Computed values

| Compound | Symmetry | System | Method | Remark | Result |
|---|---|---|---|---|---|
| pyroxene-type BiGaO₃ | - | under biaxial strain of -0.75% in the (010) plane | DFT (r2SCAN) | without LO-TO splitting | maximum zone-center phonon frequency (no LO-TO splitting) 742 cm⁻¹ |
| Mg₇S₃Te₄ | Imm2 | - | MACE-MPA-0 (machine-learned potential) | - | atomic volume 29 Å3/atom |
| LiScNiSn | F4̄3m | - | MACE-MPA-0+D3(BJ) (machine-learned potential) | without LO-TO splitting | maximum zone-center phonon frequency (no LO-TO splitting) 437 cm⁻¹ |
| Mo2GaC MAX phase | P63/mmc | - | PET-OMat-S (machine-learned potential) | - | enthalpy of formation -0.2 eV per atom |
| Zn₂Cd₃In₂S₈ | F222 | - | PBEsol+D3 | doubtful: it includes the strain energy of another functional's geometry | mixing energy relative to Zn₅In₂S₈ and Cd₅In₂S₈ in the I4̄m2 structure 8.911 meV/atom |
| Pb₂MnI₆ | P3̄1m | - | rVV10 | - | bulk modulus B 18 GPa |
| CdHg3Te4 | I-42m | - | DFT (r2SCAN) | without LO-TO splitting | maximum zone-center phonon frequency (no LO-TO splitting) 146 cm⁻¹ |
| Sr₄PbTe₅ | I4/mmm | - | DFT (PBEsol) | - | average electron effective mass 0.17 m0 |